{"formula": "Ni-Au compound NiAu5", "sg": "C2/m", "xc": "N12", "remark": "doubtful: it includes the strain energy of another functional's geometry", "enthalpy of formation [eV atom⁻¹]": 0.0}